Computed values

Ru4Cu3NiP4 (P-43m), keeping the Ru4NiPd3P4 lattice; r²SCAN; mean distance to the nearest neighbour 2.370 Å; mean distance from the Cu site to its 4 nearest neighbours 2.403 Å
Na2MgHgF6 (R3); r²SCAN; static permittivity 6.3
Co2Ni2Ga3Hg (Fmmm); PBEsol+SOC; net moment 0.20 μB per atom
ZnGaAsO (Pca21); PBEsol; lowest optical phonon at the zone centre (negative if imaginary) 65.31 cm⁻¹
In6PAs5 (C222); PBEsol; shear modulus (Hill average) 27.15 GPa; Young's modulus (Hill average) 70.35 GPa; Poisson's ratio (Hill average) 0.296; Vickers hardness (empirical estimate) 4.099 GPa; longitudinal speed of sound in a polycrystal 4.137 km/s; transverse speed of sound in a polycrystal 2.229 km/s
Y3AlN (Pm-3m); BLYP; lowest optical phonon at the zone centre (negative if imaginary) 129.9 cm⁻¹
Na2HOCl (P4mm); rVV10; bulk modulus 29 GPa
Au2AgZn4 (R-3m); r²SCAN; resistivity at 300 K 9.6 μΩ cm
Cs4BaSr3Bi4 (I-42m), (001) biaxial strain, ε = -1.6%; PET-OMat-S (machine-learned potential); lowest optical phonon at the zone centre (negative if imaginary) 26.73 cm⁻¹
BeCd2Se3 (P3m1); MN12-SX; calculated band gap 1.84 eV
Ti2NiPd2 (Cm); PBEsol; energy of formation -0.51 eV per atom
ScNbRuFe (F-43m); HSE06; elastic constant C44 96.10 GPa; Poisson's ratio (Hill average) 0.257; longitudinal speed of sound in a polycrystal 6.558 km/s; transverse speed of sound in a polycrystal 3.751 km/s; elastic Debye temperature 501.8 K
zinc tin trioxide (R3c), keeping the CdSnO3 lattice; HSE06; calculated band gap 2.30 eV [experimental value: unstrained ZnSnO3 (R3c): band gap 3.4 eV]
HgZn3Te4 (P3m1); PET-OMAD-S (machine-learned potential); volume 29.6 Å³ per atom
ZrTiGe (I4/mmm); HSE12s; density of states within about 0.2 eV of the Fermi level 0.835 states/eV per atom
Rb2CaMgBi2 (P-4m2); SOGGA (remark: without LO-TO splitting); top optical phonon 206 cm⁻¹